TlH2AsO4 (space group Fdd2)
functional: r²SCAN
calculated least direct gap: 4.69 eV
calculated band gap with spin-orbit coupling: 4.44 eV

Ce$_2$SiI$_2$ (space group P-3m1)
functional: HSE06
calculated least direct gap: 0.62 eV

C$_6$H$_7$BrO$_3$ (space group P2$_1$2$_1$2$_1$)
functional: HSE06
calculated least direct gap: 5.36 eV
calculated band gap with spin-orbit coupling: 5.35 eV

Cs2LiCu3F12 (space group R-3m)
functional: HSE06
calculated least direct gap: 3.03 eV

Ba$_2$CdSbP (space group P2$_1$/m)
functional: HSE06
calculated least direct gap: 1.09 eV
calculated band gap with spin-orbit coupling: 0.98 eV
calculated least direct gap with spin-orbit coupling: 1.06 eV

FrAgPuS$_3$ (space group Cmcm)
functional: HSE06
calculated least direct gap: 1.47 eV

CsTlZrF6 (space group P312)
functional: HSE06
calculated least direct gap: 6.42 eV
calculated band gap with spin-orbit coupling: 6.05 eV
calculated least direct gap with spin-orbit coupling: 6.19 eV

Cs$_3$VCl$_6$·4H$_2$O (space group Immm)
functional: HSE06
calculated least direct gap: 3.57 eV

Sr$_3$CoRuO$_6$ (space group C2/c)
functional: HSE06
calculated least direct gap: 2.22 eV

Ra2PuAmO6 (space group Fm-3m)
functional: HSE06
calculated least direct gap: 1.33 eV

Ca2BrCl3 (space group C2/m)
functional: HSE06
calculated least direct gap: 6.46 eV
calculated band gap with spin-orbit coupling: 6.28 eV

K$_3$Hg$_2$ZnF$_9$ (space group P-3m1)
functional: HSE06
calculated least direct gap: 3.52 eV
calculated band gap with spin-orbit coupling: 3.03 eV
calculated least direct gap with spin-orbit coupling: 3.42 eV